Calculated properties

Within PBEsol, cubic TiMoCu<sub>4</sub> in F-43m, cubic (on the lattice of TiMoCo4) is found to have a mean density of states in a window of roughly ±0.2 eV centred on E<sub>F</sub> of 1.146 states/eV per atom, a spin polarization near the Fermi level of 1.79 % and a largest atomic spin magnetic moment of 0.072 Bohr magnetons.
Within LDA, trigonal Pt<sub>3</sub>SSe<sub>5</sub> in P3m1, trigonal (+2% biaxial strain in the (0001) plane) is found to have a mean density of states in a window of roughly ±0.2 eV centred on E<sub>F</sub> of 0.231 states/eV per atom, an energy difference ΔE with respect to the unstrained lattice of 7.740 meV per atom and an average in-plane stress (tensile positive) of 3.321 GPa.
MoNbS4 in P-6m2 (+2.4% biaxial strain in the (0001) plane, other dimensions held) was studied in LDA, where its mean density of states in a window of roughly ±0.2 eV centred on E<sub>F</sub> equals 0.449 states/eV per atom, its energy difference ΔE with respect to the unstrained lattice equals 16.14 meV per atom and its average in-plane stress (tensile positive) equals 6.082 GPa.
hexagonal indium(II) selenide (InSe) in P6<sub>3</sub>/mmc, hexagonal was studied in revTPSS, where its mean density of states in a window of roughly ±0.2 eV centred on E<sub>F</sub> equals 0.327 states/eV per atom and its mean Fermi velocity ⟨v<sub>F</sub>⟩ equals 7.848 10⁵ m/s.
Within SCAN, trigonal ordered CrSe<sub>0.5</sub>Te<sub>0.5</sub> in P-3m1, trigonal is found to have a mean density of states in a window of roughly ±0.2 eV centred on E<sub>F</sub> of 0.355 states/eV per atom, a spin polarization near the Fermi level of 99.62 % and a largest atomic spin magnetic moment of 3.949 Bohr magnetons.
trigonal RhPt<sub>3</sub>Al<sub>6</sub> in P3m1, trigonal was studied in PBE, where its mean density of states in a window of roughly ±0.2 eV centred on E<sub>F</sub> equals 0.261 states/eV per atom.
orthorhombic Pt<sub>3</sub>In<sub>3</sub>Sn<sub>2</sub> in Pmm2, orthorhombic (+1% biaxial strain in the (100) plane, other dimensions held) was studied in PBE (remark: doubtful), where its mean density of states in a window of roughly ±0.2 eV centred on E<sub>F</sub> equals 0.413 states/eV per atom.
Within PBE, Sr2TiRuO6 in I4/m (-2% biaxial strain in the (110) plane) is found to have a mean density of states in a window of roughly ±0.2 eV centred on E<sub>F</sub> of 0.569 states/eV per atom, an energy difference ΔE with respect to the unstrained lattice of 11.90 meV per atom and an average in-plane stress (tensile positive) of -7.924 GPa.
Within rev-vdW-DF2, monoclinic ordered TiSi<sub>0.75</sub>Ge<sub>0.25</sub> in P2/m, monoclinic is found to have a mean density of states in a window of roughly ±0.2 eV centred on E<sub>F</sub> of 0.527 states/eV per atom.
trigonal Pb<sub>2</sub>GeGa<sub>5</sub> in P3m1, trigonal (on the lattice of Sn2GeGa5) was studied in optB88-vdW (remark: doubtful), where its mean density of states in a window of roughly ±0.2 eV centred on E<sub>F</sub> equals 0.355 states/eV per atom.
Within PBE+D3(BJ), NbSnS2Se2 in P3m1 is found to have a mean density of states in a window of roughly ±0.2 eV centred on E<sub>F</sub> of 0.550 states/eV per atom.
ZrCo2 in Fd-3m (+1% biaxial strain in the (001) plane) was studied in LDA, where its mean density of states in a window of roughly ±0.2 eV centred on E<sub>F</sub> equals 1.260 states/eV per atom.
cubic CaNbO<sub>3</sub> was studied in PBEsol, where its mean density of states in a window of roughly ±0.2 eV centred on E<sub>F</sub> equals 0.233 states/eV per atom.
WCu in Pm-3m was studied in PBE, where its mean density of states in a window of roughly ±0.2 eV centred on E<sub>F</sub> equals 1.097 states/eV per atom and its mean Fermi velocity ⟨v<sub>F</sub>⟩ equals 3.882 10⁵ m/s.
monoclinic SnCSi in C2/m, monoclinic was studied in LAK, where its mean density of states in a window of roughly ±0.2 eV centred on E<sub>F</sub> equals 0.052 states/eV per atom.
Within PBEsol, orthorhombic Fe<sub>3</sub>Co<sub>2</sub>Mn in Cmmm, orthorhombic is found to have a mean density of states in a window of roughly ±0.2 eV centred on E<sub>F</sub> of 0.817 states/eV per atom, a spin polarization near the Fermi level of 23.97 % and a largest atomic spin magnetic moment of 2.584 Bohr magnetons.
hexagonal NiAl<sub>7</sub> in P-6m2, hexagonal was studied in rSCAN, where its mean density of states in a window of roughly ±0.2 eV centred on E<sub>F</sub> equals 0.360 states/eV per atom.
Within rSCAN, orthorhombic ScHf<sub>2</sub>Nb in Pmm2, orthorhombic (-1.5% biaxial strain in the (001) plane) is found to have a mean density of states in a window of roughly ±0.2 eV centred on E<sub>F</sub> of 0.835 states/eV per atom and a mean Fermi velocity ⟨v<sub>F</sub>⟩ of 3.176 10⁵ m/s.
Within PBE, orthorhombic ordered W<sub>0.5</sub>Mo<sub>0.5</sub>CoAl<sub>2</sub> in Pmm2, orthorhombic (+0.5% biaxial strain in the (001) plane) (remark: not the ground state) is found to have a mean density of states in a window of roughly ±0.2 eV centred on E<sub>F</sub> of 0.812 states/eV per atom, a spin polarization near the Fermi level of 5.57 %, a largest atomic spin magnetic moment of 1.023 Bohr magnetons, an energy difference ΔE with respect to the unstrained lattice of 0.581 meV per atom and an average in-plane stress (tensile positive) of 1.276 GPa.
Within PBEsol+SOC, half-Heusler IrMnSb is found to have a mean density of states in a window of roughly ±0.2 eV centred on E<sub>F</sub> of 0.423 states/eV per atom, a mean Fermi velocity ⟨v<sub>F</sub>⟩ of 4.368 10⁵ m/s and a largest atomic spin magnetic moment of 3.183 Bohr magnetons.
Within LDA, gamma′-tetranickel nitride is found to have a mean density of states in a window of roughly ±0.2 eV centred on E<sub>F</sub> of 1.550 states/eV per atom, a spin polarization near the Fermi level of -32.45 % and a largest atomic spin magnetic moment of 0.560 Bohr magnetons.
trigonal ordered Si<sub>0.5</sub>Sn<sub>0.5</sub> in P-3m1, trigonal was studied in PW91, where its mean density of states in a window of roughly ±0.2 eV centred on E<sub>F</sub> equals 0.290 states/eV per atom.
Within WC, Co3Ag in P-6m2 (on the lattice of Co3Pd) is found to have a mean density of states in a window of roughly ±0.2 eV centred on E<sub>F</sub> of 0.912 states/eV per atom, a mean Fermi velocity ⟨v<sub>F</sub>⟩ of 2.956 10⁵ m/s, a spin polarization near the Fermi level of -63.07 % and a largest atomic spin magnetic moment of 1.566 Bohr magnetons.
TaNi2 in I4/mmm (at 5 GPa) was studied in PBEsol, where its mean density of states in a window of roughly ±0.2 eV centred on E<sub>F</sub> equals 0.439 states/eV per atom and its mean Fermi velocity ⟨v<sub>F</sub>⟩ equals 4.195 10⁵ m/s.